Calculated properties

crystal & system & theory & remark & initial-state Ga 1s core-level binding energy shift relative to the Ga average in the defect-free film [eV] & initial-state Ga 1s core-level binding energy shift relative to the same atom in the defect-free structure [eV] \\
\hline
amorphous-phase InGaZnO$_4$ & Ga atom (bonded to 4 O; 3.35 Å from the defect) at interstitial H (charge -1; as H on metal; nearest metals Zn at 1.6 Å, Zn at 1.8 Å, Ga at 2.6 Å, Zn at 2.7 Å and In at 3.2 Å) & r²SCAN & not checked against measurements; a learned potential made the glass; usually not the lowest form at this charge; without the cell's charged background, about 0.2 eV higher per unit of positive charge; with the core hole its sign may differ & 0.03 & 0.01 \\